Simulation summary

With PBEsol, we obtain for rock-salt ScS in Fm3̄m, no. 225 a bulk modulus K of 112 GPa.